Computed values

| Formula | Symmetry | Case | Functional | Distance from the Cl defect atom to the nearest Si site of the perfect lattice [Å] |
|---|---|---|---|---|
| PdSi | Pnma, no. 62 | Cl at a vacancy of Si near Si on Pd's site | r2SCAN | 0.93 |